DFT results

According to DFT (r2SCAN), tetragonal Er₂MgGa₂(201) surface [P4/mbm, #127] has a work function φ of 3.9 eV.